Computed values

compound & system & theory & remark & E$_{TS}$ − E(separated reactants) [eV] & ΔE‡ (from the adsorbed state) [eV] & energy of the adsorbed products relative to the separated reactants [eV] \\
\hline
dried non-crystalline SiO$_2$ featuring exposed, strained Si sites and free OH groups at an areal density of 1.4 nm⁻² & reaction MoCl5 → MoCl4* + Cl* at a full inhibitor layer of (dimethylamino)trimethylsilane (bound by SiMe3(NMe2) → SiC3H9* + C2H6N*; 0.7 per nm²), 1.45 nm² cell & optB88-vdW//r2SCAN+rVV10 & not checked against measurements; one patch of a glass that a learned potential made; the slab has a lower form & 0.00 & 1.13 & -1.27 \\